Simulation summary

crystal & case & functional & height of its centre of mass above the sheet's mid-plane [Å] & lateral distance of its centre of mass from the defect's centre [Å] & acute angle between the line from the molecule's O to its C and the sheet's normal [degrees] & Bader charge of the molecule [e] & shortest distance from the molecule's O to the sheet's H [Å] & shortest distance from the molecule's C to the sheet's H [Å] \\
\hline
one CO molecule on free-standing monolayer h-BN with a ten-atom hole (two fused rings) whose 8 rim atoms each carry one H & the relaxed defect's two sides differ, and one is called the upper, at the transition state for passing through & r²SCAN+rVV10 & 0.10 & 0.17 & 36 & -0.02 & 2.44 & 2.56 \\